First-principles data

Zr2Fe3Ge (P63/mmc) by r²SCAN => bulk modulus B 135 GPa